formula  symmetry  system  method  remark  surface energy σ [J/m2]
barium copper antimonide BaCu2Sb2  P4/nmm  (100)-oriented surface, 4.6 Å film  PET-MAD-S 1.6 (machine-learned potential)  -  0.63
Ir-Pt compound IrPt3  Pm-3m  (311)-oriented surface, 11.7 Å film  HSE06  doubtful: it includes the strain energy of another functional's geometry  2.15
Y2SbTe  P4/mmm  (110) surface, 18.3 Å film  PET-OMAD-S (machine-learned potential)  -  0.51
CsKCd2Sb2  P-3m1  (11-20) surface, 4.8 Å film  HISS  doubtful: it includes the strain energy of another functional's geometry  0.32
vanadium tungsten tantalum carbide VWTaC3  P3m1  (11-20)-oriented surface, 4.6 Å film  HSE06  doubtful: it includes the strain energy of another functional's geometry  3.15
V-Ru-Zn compound V5Ru6Zn  Cmmm  (010)-oriented surface, 6.3 Å film  PET-MAD-S 1.6 (machine-learned potential)  -  2.79
rhodium gallium germanide Rh2Ga2Ge  P-3m1  (10-10)-oriented surface, 3.6 Å film  r2SCAN+D3(BJ)-ATM  -  1.76
BaH4O2Br2  C2/c  (001)-oriented surface, 3.8 Å film  HSE06  -  0.17
D023 MgAg3  I4/mmm  (100)-oriented surface, 6.1 Å film  PBEsol  -  1.11
double perovskite Ca2FeMoO6  -  (010)-oriented surface, 8.3 Å film  PBEsol  -  1.14
silver lead manganese chloride Ag2PbMnCl6  R-3  (10-10)-oriented surface, 7.7 Å film  PET-OMat-S (machine-learned potential)  -  0.05
Mg-Zn-In compound Mg4ZnIn5  P4/mmm  (110)-oriented surface, 6.7 Å film  BEEF-vdW  doubtful: it includes the strain energy of another functional's geometry  0.55
Au-Cu compound Au6Cu7  R-3m  (10-11)-oriented surface, 12.6 Å film  LDA  doubtful: it includes the strain energy of another functional's geometry  1.82
PbSnSSe  R3m  (11-20)-oriented surface, 8.4 Å film  HSE06  doubtful: the cells may differ in a second way, such as a distortion that only some of them made, so their differences needn't come from the stated change  0.14
W-Mo compound W3Mo  I4/mmm  (100)-oriented surface, 8.9 Å film  r²SCAN  -  3.42
Ag-Cu-Al compound Ag2CuAl2  R-3m  (10-11)-oriented surface, 7.4 Å film  HISS  doubtful: it includes the strain energy of another functional's geometry  1.03
lead cadmium sulfide Pb2CdS3  Immm  (100)-oriented surface, 6.0 Å film  PET-MAD-S 1.6 (machine-learned potential)  -  0.75
Mg-Sc-Ni compound MgScNi  Cmcm  (001)-oriented surface, 3.8 Å film  r²SCAN  -  1.35
W-Rh-Pt-Ni compound WRhPtNi  I-4m2  (100)-oriented surface, 5.7 Å film  HSE06  doubtful: it includes the strain energy of another functional's geometry  3.03
gallium orthotantalate  Pna21  (010)-oriented surface, 13.9 Å film  AM05  doubtful: it includes the strain energy of another functional's geometry  1.62
Mn3Pt  Pm-3m  (111) surface, 6.2 Å film  PBEsol  doubtful  2.48
chromium palladium arsenide CrPdAs  Pnma  (001)-oriented surface, 7.5 Å film  PBEsol  -  1.38
Hf3BSe3  P21/m  (010)-oriented surface, 3.6 Å film  HSE06  doubtful: it includes the strain energy of another functional's geometry  1.26
strontium platinum hydride SrPtH4  Immm  (001)-oriented surface, 10.5 Å film  vdW-DF3-opt1  -  0.38
Zn3SeTe2  Cc  (010)-oriented surface, 12.6 Å film  HISS+SOC  doubtful: it includes the strain energy of another functional's geometry  0.35
dizirconium silicide  P-62m  (10-10)-oriented surface, 12.7 Å film  PET-OMAD-S (machine-learned potential)  -  1.87
Fe-Pt-Pd-Ni compound Fe2PtPdNi2  P4/mmm  (101)-oriented surface, 5.1 Å film  MACE-MPA-0 (machine-learned potential)  -  1.90
LaRuPdSi2  I-4m2  (100) surface, 8.2 Å film  HSE06  doubtful: it includes the strain energy of another functional's geometry  1.66
Mo-Ni compound MoNi5  Cmmm  (100)-oriented surface, 7.1 Å film  PBEsol  -  2.78
Mg3RhPt2  P-3m1  (10-10) surface, 11.4 Å film  PBEsol  -  1.91
Ta-Ru-Co-Zn compound TaRuCoZn  F-43m  (110)-oriented surface, 16.9 Å film  HSE06  doubtful: it includes the strain energy of another functional's geometry  2.92
Ti-Pd-Zn compound TiPd2Zn3  P4mm  (110)-oriented surface, 9.0 Å film  BEEF-vdW  doubtful: it includes the strain energy of another functional's geometry  1.07